Computed values

Calculations on CHOH/Rh(100) with r2SCAN+rVV10//rev-vdW-DF2 (remark: the same calculation in rev-vdW-DF2 missed its lab check) yield a formation energy referenced to gas-phase CH₄, H₂O and H₂ of 0.96 eV. Calculations on Zr(cyclo[C(CH3)CHCCHCH]) adsorbed on Al-terminated D023-ZrAl3(110) with optB88-vdW//rev-vdW-DF2 (remark: the same calculation in rev-vdW-DF2 missed its lab check) yield a formation energy (reference species: Zr(s), CH₄(g), H₂(g)) of 4.72 eV. Calculations on oxygen interstitial close to the amorphous HfO₂/amorphous InGaZnO₄ interface (0.7 Å into the amorphous InGaZnO4 from interface 2, bonded to 1 Hf + 1 In + 1 O at charge +1, bonded to 2 Hf + 1 In at charge -2, Fermi level at the VBM of amorphous InGaZnO4, against O2 molecules) with r²SCAN (remark: one site in one model; not checked against measurements) yield a defect formation energy in charge state +1 of -0.65 eV, a defect formation energy in charge state 0 of 0.07 eV and a defect formation energy in charge state -1 of 1.84 eV. Calculations on an O vacancy near the interface of HfO2/SiO2 on Si(001) (model 2) (4.6 Å into the amorphous HfO2 from interface 3, the second interface of SiO2 with HfO2, at a site bonded to 3 Hf, Fermi level at the VBM of Si, against O2 molecules) with r²SCAN (remark: one site in one model; not converged with the cell's size; not checked against measurements) yield a defect formation energy in charge state +1 of 6.01 eV. Calculations on NH₂N/Ir(100) with rev-vdW-DF2 (remark: this method missed its lab check) yield a formation energy relative to NH₃(g) and H₂(g) of 0.73 eV. Calculations on CHCHCHCH adsorbed on Al-terminated Ni2Al3(10-11) with r2SCAN+rVV10//rev-vdW-DF2 (remark: the same calculation in rev-vdW-DF2 missed its lab check) yield a formation energy relative to CH₄(g) and H₂(g) of 4.34 eV. With HISS, we obtain for nitrogen substituting for oxygen near the interface of amorphous Al₂O₃ on amorphous InGa₃Zn₂O₈ (2.5 Å into the amorphous InGa3Zn2O8 from interface 1, at a site bonded to 2 Ga + 2 Zn, Fermi level at the VBM of amorphous InGa3Zn2O8, against N2 molecules and O2 molecules) (remark: one site in one model; not checked against measurements) a defect formation energy in charge state 0 of 4.71 eV and a defect formation energy in charge state -1 of 7.01 eV. With r2SCAN+rVV10//rev-vdW-DF2, we obtain for N(CH₃)₂ adsorbed on the Cl-precovered (4.0 nm⁻²), Al/Rh-terminated RhAl(110) surface (slab area 1.01 × 10⁻¹⁴ cm² per cell) (remark: the same calculation in rev-vdW-DF2 missed its lab check on clean surfaces; the layer rearranges into a higher form than its reference, and a lower one may exist) a formation energy referenced to gas-phase CH₄, NH₃ and H₂ of 1.80 eV and a ΔE_ads relative to the clean surface (positive = weaker adsorption) of 0.31 eV. Calculations on N₂ as a molecular interstitial in an amorphous oxide with cation composition Ga:Zn = 1:2 (void-adjacent site where it sits as molecular N₂ in charge state 0, one N bonded to Zn at 2.33 Å and the other to no metal, EF at the CBM, relative to N₂ gas) with r²SCAN (remark: a learned potential made the glass; not checked against measurements; without dispersion; one site in one model) yield a formation energy in charge state 0 of 0.19 eV. Calculations on interstitial O near the interface of Al2O3 on Si(001) (0.5 Å into the amorphous Al2O3 from interface 2, the lower (001) face of Si against Al2O3, bonded to 2 Si at charge 0, bonded to 3 Al at charge -2, Fermi level at the VBM of Si, against O2 molecules) with r²SCAN (remark: one site in one model; includes a wider rearrangement of the stack; the defect moves or rebonds away from this site; not converged with the cell's size; its depth differs with its charge; not checked against measurements) yield a defect formation energy in charge state -2 of -1.76 eV. With HSE06 (relaxed in HSE06), we obtain for F interstitial in 3:1:1 (In:Ga:Zn) amorphous In-Ga-Zn oxide (site where it relaxes to a fluoride ion in the -1 charge state, d(F–In) = 2.24, 2.35, 2.47 Å, EF = EC, μ_F = ½E(F₂)) (remark: a learned potential made the glass; not checked against measurements; one site in one model) a formation energy in charge state -1 of -3.05 eV. With optB88-vdW//rev-vdW-DF2, we obtain for Cu(CH3C(O)CHC(CH2)O)(P(CH3)3) adsorbed on Al/Cu-terminated θ-CuAl2(101) (remark: the same calculation in rev-vdW-DF2 missed its lab check; some starts fell apart, so it may be short-lived) a formation energy with Cu(s), CH₄(g), H₂O(g), PH₃(g) and H₂(g) as reference species of 4.07 eV.